Formula, Space group, Method, Result
tetragonal W2Rh, #139, DFT (r2SCAN), field gradient Vzz (W) -4.23 ×10²¹ V/m²; field gradient's asymmetry (W) 0.00; field gradient Vzz (Rh) -3.22 ×10²¹ V/m²; field gradient's asymmetry (Rh) 0.00
hexagonal Ba2PdAuP2, #187, r²SCAN+rVV10, field gradient Vzz (Ba) -7.90 ×10²¹ V/m²; field gradient's asymmetry (Ba) 0.00; quadrupole coupling size (Ba) 45.1 MHz; highest NQR line (Ba) 22.5 MHz
tetragonal Sr2RuGaN, #123, DFT (r2SCAN), field gradient Vzz (N) -5.25 ×10²¹ V/m²; field gradient's asymmetry (N) 0.00; quadrupole coupling size (N) 2.60 MHz; highest NQR line (N) 1.95 MHz
RbK3Cd2Sn2, Pm, DFT (r2SCAN), field gradient Vzz (Rb) -2.49 ×10²¹ V/m²; field gradient's asymmetry (Rb) 0.43; quadrupole coupling size (Rb) 8.05 MHz; highest NQR line (Rb) 4.15 MHz; field gradient Vzz (Cd) -24.5 ×10²¹ V/m²; field gradient's asymmetry (Cd) 0.19
orthorhombic Fe3RhPd4, #51, DFT (r2SCAN), field gradient Vzz (Rh) -3.67 ×10²¹ V/m²; field gradient's asymmetry (Rh) 0.48
triclinic Hf3ZrO8, #1, DFT (r2SCAN), field gradient Vzz (Zr) -4.38 ×10²¹ V/m²; field gradient's asymmetry (Zr) 0.97; quadrupole coupling size (Zr) 18.7 MHz; highest NQR line (Zr) 4.96 MHz
orthorhombic CsVOF4, #62, DFT (r2SCAN), field gradient Vzz (Cs) -4.98 ×10²¹ V/m²; field gradient's asymmetry (Cs) 0.62; quadrupole coupling size (Cs) 0.413 MHz; highest NQR line (Cs) 0.085 MHz; field gradient Vzz (V) 0.66 ×10²¹ V/m²; field gradient's asymmetry (V) 0.34
orthorhombic C4H12Si, #62, r²SCAN+rVV10, field gradient Vzz (Si) 0.193 ×10²¹ V/m²; field gradient's asymmetry (Si) 0.34
tetragonal Sc2HfAlN, #123, DFT (r2SCAN), field gradient Vzz (Sc) -7.11 ×10²¹ V/m²; field gradient's asymmetry (Sc) 0.30; quadrupole coupling size (Sc) 37.8 MHz; highest NQR line (Sc) 8.02 MHz; field gradient Vzz (Hf) -46.8 ×10²¹ V/m²; field gradient's asymmetry (Hf) 0.00
Sr4Ca3MnO8, R-3m, r²SCAN+U, field gradient Vzz (Ca) 1.50 ×10²¹ V/m²; field gradient's asymmetry (Ca) 0.27; quadrupole coupling size (Ca) 1.48 MHz; highest NQR line (Ca) 0.315 MHz; field gradient Vzz (Mn) 0.95 ×10²¹ V/m²; field gradient's asymmetry (Mn) 0.00
tetragonal TaMnRh2, #139, DFT (r2SCAN), field gradient Vzz (Ta) -1.73 ×10²¹ V/m²; field gradient's asymmetry (Ta) 0.00; quadrupole coupling size (Ta) 133 MHz; highest NQR line (Ta) 28.4 MHz; field gradient Vzz (Mn) -0.56 ×10²¹ V/m²; field gradient's asymmetry (Mn) 0.00
Y5Sc, P-62m, DFT (r2SCAN), field gradient Vzz (Sc) -0.36 ×10²¹ V/m²; field gradient's asymmetry (Sc) 0.00; quadrupole coupling size (Sc) 1.89 MHz; highest NQR line (Sc) 0.405 MHz
tetragonal Cu2Se, #96, DFT (r2SCAN), field gradient Vzz (Cu) 4.57 ×10²¹ V/m²; field gradient's asymmetry (Cu) 0.47; quadrupole coupling size (Cu) 24.3 MHz; highest NQR line (Cu) 12.6 MHz; field gradient Vzz (Se) -15.6 ×10²¹ V/m²; field gradient's asymmetry (Se) 0.23
monoclinic Cm4TiO4Se4, #12, DFT (r2SCAN), field gradient Vzz (Ti) -12.9 ×10²¹ V/m²; field gradient's asymmetry (Ti) 0.07; quadrupole coupling size (Ti) 77.2 MHz; highest NQR line (Ti) 16.5 MHz
CsBe4(BO3)3, Pnma, DFT (r2SCAN), field gradient Vzz (Cs) 8.99 ×10²¹ V/m²; field gradient's asymmetry (Cs) 0.08; quadrupole coupling size (Cs) 0.746 MHz; highest NQR line (Cs) 0.160 MHz
triclinic CsBi2Br7, #2, r²SCAN+rVV10, field gradient Vzz (Cs) 1.28 ×10²¹ V/m²; field gradient's asymmetry (Cs) 0.84; quadrupole coupling size (Cs) 0.106 MHz; highest NQR line (Cs) 0.021 MHz
monoclinic KNbOBr2Cl2, #5, r²SCAN+rVV10, field gradient Vzz (K) 0.47 ×10²¹ V/m²; field gradient's asymmetry (K) 0.12; quadrupole coupling size (K) 0.680 MHz; highest NQR line (K) 0.341 MHz; field gradient Vzz (Nb) -13.4 ×10²¹ V/m²; field gradient's asymmetry (Nb) 0.39
β-GaO(OH), #31, DFT (r2SCAN), field gradient Vzz (Ga) 2.71 ×10²¹ V/m²; field gradient's asymmetry (Ga) 0.95; quadrupole coupling size (Ga) 11.2 MHz; highest NQR line (Ga) 6.37 MHz; field gradient Vzz (H) 2.24 ×10²¹ V/m²; field gradient's asymmetry (H) 0.07
tetragonal Mn2Co2Ni2InAl, #115, DFT (r2SCAN), field gradient Vzz (Co) -0.67 ×10²¹ V/m²; field gradient's asymmetry (Co) 0.37; quadrupole coupling size (Co) 6.82 MHz; highest NQR line (Co) 1.44 MHz; field gradient Vzz (Ni) 0.24 ×10²¹ V/m²; field gradient's asymmetry (Ni) 0.97
tetragonal CaRh4Sb2, #136, DFT (r2SCAN), field gradient Vzz (Sb) 8.24 ×10²¹ V/m²; field gradient's asymmetry (Sb) 0.23; quadrupole coupling size (Sb) 108 MHz; highest NQR line (Sb) 32.1 MHz
orthorhombic Sr3Mo2O7, #71, r²SCAN+U, field gradient Vzz (Mo) 2.62 ×10²¹ V/m²; field gradient's asymmetry (Mo) 0.75; quadrupole coupling size (Mo) 1.39 MHz; highest NQR line (Mo) 0.384 MHz
Mg3Cu4Ga2, C2/m, DFT (r2SCAN), field gradient Vzz (Ga) 12.0 ×10²¹ V/m²; field gradient's asymmetry (Ga) 0.35; quadrupole coupling size (Ga) 49.4 MHz; highest NQR line (Ga) 25.2 MHz
rhombohedral Sr3ZnPdO6, #167, DFT (r2SCAN), field gradient Vzz (Sr) 4.15 ×10²¹ V/m²; field gradient's asymmetry (Sr) 0.46; quadrupole coupling size (Sr) 30.6 MHz; highest NQR line (Sr) 5.02 MHz; field gradient Vzz (Zn) -3.89 ×10²¹ V/m²; field gradient's asymmetry (Zn) 0.00
orthorhombic CsOsO3N, #62, DFT (r2SCAN), field gradient Vzz (Cs) -4.68 ×10²¹ V/m²; field gradient's asymmetry (Cs) 0.14; quadrupole coupling size (Cs) 0.389 MHz; highest NQR line (Cs) 0.083 MHz; field gradient Vzz (N) -2.96 ×10²¹ V/m²; field gradient's asymmetry (N) 0.13
Zr3GaC2, P63/mmc, DFT (r2SCAN), field gradient Vzz (Ga) -16.9 ×10²¹ V/m²; field gradient's asymmetry (Ga) 0.00; quadrupole coupling size (Ga) 69.8 MHz; highest NQR line (Ga) 34.9 MHz; field gradient Vzz (C) 0.42 ×10²¹ V/m²; field gradient's asymmetry (C) 0.00
rhombohedral Sc4PdZn2In, #166, DFT (r2SCAN), field gradient Vzz (Pd) 4.79 ×10²¹ V/m²; field gradient's asymmetry (Pd) 0.00; quadrupole coupling size (Pd) 76.4 MHz; highest NQR line (Pd) 22.9 MHz; field gradient Vzz (Zn) 0.58 ×10²¹ V/m²; field gradient's asymmetry (Zn) 0.00
tetragonal La4YIn5, #123, DFT (r2SCAN), field gradient Vzz (Y) 1.63 ×10²¹ V/m²; field gradient's asymmetry (Y) 0.00
NaNpSe2, R-3m, r²SCAN+rVV10, field gradient Vzz (Na) -0.032 ×10²¹ V/m²; field gradient's asymmetry (Na) 0.30; quadrupole coupling size (Na) 0.079 MHz; highest NQR line (Na) 0.040 MHz; field gradient Vzz (Se) -0.50 ×10²¹ V/m²; field gradient's asymmetry (Se) 0.06
monoclinic LiAcO(TeO3), #11, DFT (r2SCAN), field gradient Vzz (Te) -44.2 ×10²¹ V/m²; field gradient's asymmetry (Te) 0.10
rhombohedral Cs2LaU3O12, #166, DFT (r2SCAN), field gradient Vzz (Cs) 0.02 ×10²¹ V/m²; field gradient Vzz (La) 11.2 ×10²¹ V/m²; field gradient's asymmetry (La) 0.00; quadrupole coupling size (La) 56.0 MHz; highest NQR line (La) 12.0 MHz
In2CrF5, C2/m, r²SCAN+U+rVV10, field gradient Vzz (In) 3.64 ×10²¹ V/m²; field gradient's asymmetry (In) 0.98; quadrupole coupling size (In) 67.9 MHz; highest NQR line (In) 10.4 MHz; field gradient Vzz (Cr) 3.57 ×10²¹ V/m²; field gradient's asymmetry (Cr) 0.29
orthorhombic LaCu3, #59, DFT (r2SCAN), field gradient Vzz (La) -6.13 ×10²¹ V/m²; field gradient's asymmetry (La) 0.03; quadrupole coupling size (La) 30.6 MHz; highest NQR line (La) 6.55 MHz